crystal & symmetry & case & method & remark & result & observed \\
\hline
Y$_4$CaCdSe$_8$ & F$\bar{4}$3m, #216 & - & HSE06@PBE & - & calculated energy gap 2.16 eV & - \\
Hf$_2$CoNi$_3$Si$_4$ & C222, #21 & - & SevenNet-l3i5 (machine-learned potential) & - & average volume per atom 13.6 Å³ per atom & - \\
PtAgPb & Imma, #74 & - & DFT-LDA & - & average volume per atom 19.2 Å³ per atom & - \\
Mg$_3$Ag$_{13}$ & P4mm, #99 & Cd incorporated on the Ag sublattice (site 8 of 9), 1 in 26 & PET-MAD-S 1.6 (machine-learned potential) & - & ΔE$_{sub}$ -0.02 eV & - \\
Hf2Zr2S5Se3 & Cm & - & PET-OMAD-S+D3(BJ) (machine-learned potential) & without LO-TO splitting & highest optical phonon frequency at Γ 327 cm^-1 & - \\
FeCoNi(100) surface & I4mm, #107 & 4.9 Å film & revPBE & doubtful: it includes the strain energy of another functional's geometry & E$_{surf}$ 2.55 J m-2 & - \\
B6P & R-3m & S substituting for P, 1 in 4 & DFT (PBE) & - & total spin moment m$_s$ of the cell 0.976 μ_B; maximum site-projected spin moment 0.259 μ_B & - \\
GeBi$_2$Te$_4$ & R3m, #160 & 2D sheet, 1 layer & rev-vdW-DF2 & doubtful & valence band maximum below the vacuum level 5.42 eV & - \\
PdSeO$_3$ & P2$_1$/m, #11 & - & SevenNet-0 (machine-learned potential) & doubtful: it includes the strain energy of another functional's geometry & heat of formation -0.64 eV per atom & - \\
Pt2NiCd & C2/m & (010) surface, 8.3 Å film & DFT-LDA & - & DOS within ~0.2 eV of E$_F$ 1.432 states/eV per atom & - \\
HfCoNiSi$_2$(100) surface & I$\bar{4}$m2, #119 & 7.4 Å film & DFT (PBEsol) & - & E$_{surf}$ 2.60 J m-2 & - \\
antiferrodistortive SrTiO$_3$(100) surface & - & 11.0 Å film & rev-vdW-DF2 & - & CBM depth below vacuum 4.10 eV & SrTiO3 (perovskite, Pm-3m): electron affinity 4.1 eV \\
antifluorite Rb$_2$Se & - & - & HSE06@PBE & - & calculated energy gap 2.72 eV & - \\
TiS$_2$(110) surface & I$\bar{4}$2d, #122 & 7.6 Å film & PET-MAD-S 1.6 (machine-learned potential) & - & E$_{surf}$ -0.05 J m-2 & - \\
MgZnCd6S3Se5 & Cm & - & DFT-LDA & - & effective mass of electrons 0.10 m0 & - \\
AgLiS & F$\bar{4}$3m, #216 & - & DFT (PBE) & - & average volume per atom 18.1 Å³ per atom & - \\